Computed values

We ran r²SCAN+rVV10 on the reaction Ge-S + NH3 → Ge-NH2 + H-S of one molecule with one Ge-S bond in GeS₂ glass (on average for 3 bonds taken as representative) (remark: barely checked against measurements; a learned potential made the glass; probably about 0.2 eV too low, to judge by coupled cluster on molecules; at some sites a higher saddle may lie on the way) and found that its ΔE‡ (relative to the separated gas molecule and glass) is 1.01 eV.

When an In atom (bonded to 4 O; to 5 O without the defect; 2.63 Å from the defect) at interstitial H (charge -1; as a hydroxyl; nearest metals Ga at 2.4 Å, Zn at 2.5 Å, In at 2.6 Å, Zn at 2.8 Å and Zn at 2.8 Å) in amorphous In-Ga-Zn oxide (In:Ga:Zn = 1:3:2) is calculated with HSE06 on r²SCAN geometries (remark: such values missed their lab check, which had only other elements; a learned potential made the glass; metals trap two of the electrons, and in HSE06 such forms are almost never as stable as charge +1), the nuclear quadrupole interaction constant C_Q(¹¹⁵In) is -274 MHz.

When GeH4 adsorbed on bare Pd(111) (coverage 0.95 per nm², reacted: split into GeH (on Pd) and 3 × H (on Pd), 3 Ge-H bonds opened) is calculated with rev-vdW-DF2 (remark: the same calculation in r2SCAN+rVV10 missed its lab check), the energy of reactive adsorption from the gas phase, negative for exothermic adsorption is -3.55 eV.

When one added water molecule (whole or as two hydroxyls) in amorphous Ga-Zn oxide (Ga:Zn = 1:2) (mean over sites beside voids, Fermi level at the conduction band minimum, against water vapour) is calculated with HISS (remark: a learned potential made the glass; not checked against measurements, and a related check on crystals missed; without dispersion), the formation energy in the 0 charge state, as two OH is -1.25 eV and the formation enthalpy, charge 0, molecule intact is -0.74 eV.

When the ligand transfer O* + COF2 → O-COF* + F*, which hands F to a top Si atom (originally bonded to 4 O) on amorphous SiO₂ at a free-OH density of 1.4 nm⁻² (1.45 nm² surface cell) is calculated with HSE06-D3(BJ)//r²SCAN+rVV10 (remark: not checked against measurements; one patch of a glass that a learned potential made; the site is in a strained three-membered ring; the surface is metastable, as it has a lower form), the intrinsic activation energy (relative to the adsorbed reactant) is 1.39 eV, the TS energy relative to separated reactants is 1.05 eV, the Ea,rev is 3.29 eV and the overall activation energy, taken as the largest climb from any state to a later one is 1.39 eV.

When La-doped polar orthorhombic ZrO₂ (Pca2₁) with La on 6.25% of cation sites and charge-compensating vacancies on 1.56% of O sites (uniform cation-plane-crossing switching path through Pbcm (oxygen crosses), (001) film, ε_biax = +3%, one quasirandom Zr₃₀La₂O₆₃ cell) is calculated with DFT (PBEsol) (remark: the same calculation in r2SCAN+rVV10 missed its lab check; real films switch at far lower fields), the homogeneous-switching coercive field from the path's steepest slope, forward is 13.9 MV/cm and the Ec,int from the path's maximum slope, backward direction is 13.8 MV/cm.

When substitutional platinum on the magnesium site in ordered Mg₀.₇₅Cd₀.₂₅Te (P-43m) (ordered alloy) is calculated with HSE06 hybrid DFT, the highest stable charge q is 1 e.

When substitutional vanadium on the silicon site in β-N₄Si₃ (charge state +1, free-carrier scattering neglected, defect concentration 1 × 10²⁰ cm⁻³) is calculated with PBEsol (partly with r²SCAN force constants) + T-matrix and Boltzmann transport (remark: the same calculation in r2SCAN missed its lab check on dopants that give free carriers; the defect's scattering is probably a little low; this method makes the pure crystal's conductivity far too high), the ⟨τph-def⁻¹⟩ at 2 THz (IFC perturbation only) is 0.42 ns⁻¹, the ⟨τph-def⁻¹⟩ at 3 THz (IFC perturbation only) is 3.2 ns⁻¹, the ⟨τph-def⁻¹⟩ at 4 THz (IFC perturbation only) is 5.2 ns⁻¹, the ⟨τph-def⁻¹⟩ at 6 THz (IFC perturbation only) is 34 ns⁻¹, the ⟨τph-def⁻¹⟩ at 8 THz (IFC perturbation only) is 53 ns⁻¹ and the ⟨τph-def⁻¹⟩ at 12 THz (IFC perturbation only) is 46 ns⁻¹.

When an unsupported (101) nanosheet comprising 6 cationic layers of t-ZrO₂ (P42/nmc) (indexed on a 3.6 × 3.6 × 5.2 Å cell, bare, doped with 1 N for O and 1 F for O per 45 Å² cell, dopants in the outermost cation layer) is calculated with LDA on r²SCAN+rVV10 geometries (remark: the same calculation in r2SCAN+rVV10 missed its lab check), the segregation energy relative to the middle of the film (negative if favorable) is -0.919 eV per N.

When the band of the antisymmetric N-C stretch of CH3 bonded to N (mixed with the rock of CH3 bonded to N; one mode per cell) at the reacting site before the step NMe2* → MeN=CH2* + H* (earlier: NMe2 is adsorbed alone) on clean (110) surface of molybdenum (cell area 1.1 nm²) is calculated with rev-vdW-DF2 (remark: not checked against measurements), the integrated IR absorption intensity per cell, polarised along the surface normal is 0.0 km/mol.

We ran rev-vdW-DF2 on subsurface interstitial O under the Ru(10-11) surface (the most weakly bound atom of an adsorbed layer of 15.1 O atoms/nm² (10 per cell), with the others left on the surface, most stable site up to 2.15 Å deep) and found that its max. host atom displacement (combined effect of all O in the cell) is 0.57 angstrom and its lattice distortion energy of the host per cell, induced by all O atoms together is 3.31 eV.

When an N atom (bonded to 1 N at 1.51 Å and 2 Si at 1.80 to 1.90 Å; 3.1 Å from the defect's centre; 2.2 Å into the amorphous Si3N4 from the interface at the N face (000-1) of Al0.25Ga0.75N) at an N dangling bond (backed by two Ga and one Al) (charge +1; 0.6 Å into the Al0.25Ga0.75N from the interface at the N face (000-1) of Al0.25Ga0.75N) in a stack of polar-oriented Al₀.₂₅Ga₀.₇₅N with Si₃N₄ overlayers is calculated with PBEsol ΔSCF on HSE06 geometries (remark: atoms' shifts narrowly missed their lab check; one small model of the interface; the defect has rebonded away from its first site; includes this model's interface dipole), the N 1s core-level shift relative to the mean binding energy inside defect-free Al₀.₂₅Ga₀.₇₅N is 2.00 eV, the N 1s binding energy shift due to initial-state effects, relative to the line averaged over the Al₀.₂₅Ga₀.₇₅N interior before the defect is introduced is 1.74 eV and the N 1s final-state shift vs. the average peak position in the interior of the pristine Al₀.₂₅Ga₀.₇₅N is 0.26 eV.

We ran HSE06 (partly with r²SCAN force constants) + T-matrix and Boltzmann transport on substitutional gadolinium on the indium site in bixbyite In₂O₃ (In site with C2 symmetry, neutral charge state, defect concentration 1 × 10²⁰ cm⁻³) (remark: the same calculation in r2SCAN missed its lab check) and found that its κL (300 K, boundary MFP 20 nm) is 3.66 W m-1 K-1, its κL (300 K, boundary MFP 100 nm) is 5.96 W m-1 K-1 and its κL (300 K, boundary MFP 1000 nm) is 9.84 W m-1 K-1.

When the aluminum–tin complex (Al_C–Sn_C) in C (Fd-3m) (charge 0, spin 1/2, about Cs symmetry, nucleus: C with 4 C at 1.52 to 1.55 Å, 4.19 Å from the atom with the most spin) is calculated with PBEsol on HSE06 geometries, the A_iso(¹³C) is 14.9 MHz, the ¹³C anisotropic hyperfine parameter b (A∥ = a + 2b) is 1.06 MHz and the N↑ − N↓ in the atom's Voronoi cell is 0.011 electrons.

When the •As(Ga2As) dangling bond near the Al₂O₃/GaAs(001) interface with As termination (1.2 Å into the GaAs from interface 1, the upper As-terminated (001) face of GaAs against Al2O3, total charge 0, reaction: As• + HF → As-F + H) is calculated with RPBE (remark: one path at one site in one model; the released atom ends up bonded, not free; an end point may not be fully relaxed; more than one step, with one saddle converged; not checked against measurements), the activation energy of the reverse reaction is 0.95 eV.

We ran DD-PBE0 on HSE06 geometries on the germanium–vacancy complex (Ge_Al–V_N) in AlN (charge +1, spin 1/2, about Cs symmetry, nucleus: Ge with 3 N at 1.93 Å, part of the defect and with the most spin) and found that its ⁷³Ge quadrupolar coupling constant is 37.2 MHz and its N↑ − N↓ in the atom's Voronoi cell is 0.225 electrons.

When the sulfur–carbon complex (S_C–Cᵢ) in 4H-CSi (at a hexagonal (h) C lattice site, total spin moment 1 μB in the +1 charge state and 0 μB in the 0 charge state, a metastable rather than ground state in the 0 charge state) is calculated with DD-r²SCAN (remark: such values missed their lab check), the E_rel (q = +1, from the q = 0 geometry) is 0.62 eV, the dimensionless Huang–Rhys coupling constant S for the defect relaxing in charge state +1 from its charge 0 geometry is 15, the energy of the effective phonon mode at charge +1, 1D configuration coordinate for the +1/0 transition is 36 meV, the E_rel (q = 0, from the q = +1 geometry) is 0.53 eV, the dimensionless Huang–Rhys coupling constant S for the defect relaxing in charge state 0 from its charge +1 geometry is 10 and the energy of the effective phonon mode at charge 0, 1D configuration coordinate for the +1/0 transition is 46 meV.

When substitutional sodium on the lead site in orthorhombic O₃PbZr (4h site, 8 O neighbours, average bond length 2.73 Å, reservoirs at the elemental standard states) is calculated with r²SCAN with HSE06 band edges (remark: not checked against measurements), the formation energy (EF = Eg/2) is -1.20 eV and the preferred defect charge q with the electron chemical potential at mid-gap is -1 e.

When a C atom (bonded to 3 H and C) of intact adsorbed BuSH on clean (110) surface of tungsten (surface concentration Γ = 0.88 nm⁻²) is calculated with PBEsol ΔSCF on r²SCAN+rVV10 geometries (remark: its lab check passed, but had no case like this; at best metastable, as a reacted form is lower; the hole is probably overscreened in this small cell), the C 1s binding energy (referenced to the Fermi level, calibrated to one measured line) is 284.89 eV.

When the first TS of Si-N bond scission by the HF₂⁻ ion in aqueous solution (Si(NH₂)₃-NH₂ cluster model of silicon nitride) (no further explicit waters, etchant at 1 mol/L, associative path; at this point: Si-F forms) is calculated with ωB97M-V/SMD//B3LYP-D4, the WBI(Si–N_leaving) is 0.78, the IAO charge on the central Si atom is 1.76 e, the partial charge on the leaving nitrogen from intrinsic atomic orbital analysis is -1.07 e and the Wiberg bond order (WBO) of the forming silicon–fluorine bond is 0.15.

We ran rev-vdW-DF2 on the reaction HCl* + O* → OH* + Cl* on Mo/N-terminated β-Mo2N(001) (remark: this method missed its lab check; no saddle, as the path falls straight to the products) and found that its Ea along the proposed path (from separately adsorbed reactants) is 0.05 eV.

When a single Bi adatom at an A step (with a square microfacet) of Hf(0001) is calculated with RPBE (remark: the same calculation in r2SCAN+rVV10 missed its lab check on barriers; the slab's magnetism may be an artefact), the terrace migration energy for hopping, upper terrace is 0.106 eV, the Ed for hopping along the lower side of the step edge is 0.246 eV, the step-down diffusion barrier via the hopping mechanism, relative to the upper-edge site is 0.672 eV, the ΔEES for the hopping mechanism, ETS(descent) − ETS(terrace) is 0.655 eV, the energy barrier for an adatom at the upper step edge to descend by exchange with a step-edge atom is 0.566 eV and the saddle-point energy for step descent by exchange relative to the terrace-diffusion saddle point is 0.550 eV.

We ran optB88-vdW//rev-vdW-DF2 on the elementary step AlH(CH₃)* → AlH* + CH₃* over Al/Cu-terminated CuAl₂(101) (θ phase) (remark: this method puts whole depositions too far uphill) and found that its ΔE_rxn (species adsorbed separately) is 0.28 eV.

When In diffusion along the coincidence interface of Rh(111) with Al-terminated α-Al2O3(0001) (matched at 3:1 surface cells, rotated by 30°, Al2O3 strained by -2.2% and -2.2%) is calculated with RPBE (remark: the same calculation in r2SCAN missed its lab check; an idealized interface; the cell's two interfaces act on each other across the thin layer), the segregation energy relative to the most stable site in bulk Rh (negative = favourable) is -0.45 eV.

When the ligand transfer F* + Al(CH3)3 → CH3* + AlF(CH3)2, which hands CH3 to a top Al atom (originally bonded to 2 O and 2 F; already with 2 CH3 in place of as many F) on α-Al₂O₃(0001) slab with a fluorinated surface holding 10.2 F per nm² (1.37 nm² surface cell) is calculated with r²SCAN+rVV10 (remark: other bonds change too; the product has a lower form; the starting surface has a lower form), the new C–Al bond length in the product is 1.95 angstrom.

We ran r2SCAN meta-GGA on an O atom (bonded to 3 In and 1 Ga; 3.20 Å from the defect) at interstitial H (charge -1; as H on metal; nearest metals In at 2.0 Å, In at 2.0 Å, Ga at 3.0 Å, Ga at 3.2 Å and In at 3.5 Å) in amorphous In-Ga-O with In:Ga = 2:1 (remark: not checked against measurements; a learned potential made the glass; usually not the lowest form at this charge; includes a lasting rearrangement of the glass; without the cell's charged background, about 0.2 eV higher per unit of positive charge; with the core hole its sign may differ) and found that its initial-state O 1s core-level binding energy shift relative to the O average in the defect-free film is -0.01 eV and its defect-induced initial-state shift in the O 1s binding energy of the same atom is 0.00 eV.

When the recoil ejection of SiH3 from the surface of initially bare Si(111), with adatoms and rest atoms (2×2), then modified (added H: 15.6 per nm²) (single trajectory, recoil energy 3.928 eV, whole SiH₃ group kicked along the outward surface normal, 1 Si–Si bond to the surface, group's Si atom 0.73 Å below the topmost atom, 1.54 nm² cell, 0 K) is calculated with r²SCAN molecular dynamics, the attractive force drawing SiH₃ back to the surface after 12.38 fs is 2.07 eV/Å, the attractive force drawing SiH₃ back to the surface after 22.9 fs is 2.00 eV/Å, the attractive force drawing SiH₃ back to the surface after 38.3 fs is 1.70 eV/Å, the attractive force drawing SiH₃ back to the surface after 60.3 fs is 0.98 eV/Å and the attractive force drawing SiH₃ back to the surface after 93.3 fs is 0.41 eV/Å.

We ran r2SCAN meta-GGA on an In atom (bonded to 5 O; 3.31 Å from the defect) at an O vacancy holding two H (charge +2; as one H on metal and a hydroxyl; the missing O was bonded to 2 In and 2 Ga; nearest metals Ga at 2.0 Å, In at 2.3 Å, Ga at 2.3 Å, In at 3.0 Å and In at 3.3 Å) in amorphous In-Ga-O with In:Ga = 1:1 (remark: not checked against measurements; a learned potential made the glass; without the cell's charged background, about 0.2 eV higher per unit of positive charge; with the core hole its sign may differ) and found that its initial-state In 1s core-level binding energy shift relative to the In average in the defect-free film is 0.11 eV and its defect-induced initial-state shift in the In 1s binding energy of the same atom is -0.05 eV.

When the ligand transfer F* + BBr3 → Br* + BFBr2, which hands Br to a top Hf atom (originally bonded to 6 F) on HfF₄ (100) (1.52 nm² surface cell) is calculated with RPBE//r²SCAN+rVV10 (remark: not checked against measurements), the most strongly bound state energy found, relative to the isolated reactants is 0.18 eV and the ΔE_reaction, most strongly bound state found to noninteracting products is -0.39 eV.

We ran HSE06 ΔSCF on an O atom (bonded to 3 Zr at 1.99 to 2.24 Å; 2.4 Å from the defect's centre; 0.7 Å into the amorphous ZrO2 from the interface) at an O vacancy (charge -1; spin moment 1 μB; 1.9 Å into the amorphous ZrO2 from the interface) in a stack of amorphous Al₂O₃ capped with amorphous ZrO₂ (remark: atoms' shifts narrowly missed their lab check; one small model of the interface; the mean of any spin-split line) and found that its O 1s chemical shift from the average binding energy in the bulk-like region of the amorphous ZrO₂ in the absence of the defect is -0.12 eV.

When interstitial H near the interface of ZrO2/SiO2 on Si(001) (1.0 Å into the amorphous ZrO2 from interface 3, the second interface of SiO2 with ZrO2, bonded to 1 O at charge +1, bonded to 2 Zr at charge -1) is calculated with HSE06 hybrid DFT (remark: one site in one model; not converged with the cell's size; its depth differs with its charge; this method missed its lab check), the E(+1/-1) − EV, with EV of Si is 0.49 eV, the energy from the +1/-1 defect level up to the conduction band minimum of silicon is 0.64 eV, the E(+1/-1) − EV, with EV of amorphous ZrO₂ is 3.77 eV, the separation between the amorphous ZrO₂ conduction-band edge and the +1/-1 trap level, EC − Et is 1.30 eV, the E(+1/-1) − EV, with EV of amorphous SiO₂ is 4.34 eV and the separation between the amorphous SiO₂ conduction-band edge and the +1/-1 trap level, EC − Et is 3.14 eV.

When the gas-phase oxidative addition Ir(acac)(cod) + CH4 → IrH(acac)(CH3)(cod) (acac: acetylacetonate, cod: 1,5-cyclooctadiene) is calculated with PW6B95-D3(BJ)//ωB97X-D3(BJ) (remark: the same calculation in ωB97M-V missed its lab check on transition metals' reaction enthalpies; a species has a lower, rearranged form), the enthalpy of reaction at 298 K is 68.0 kJ/mol.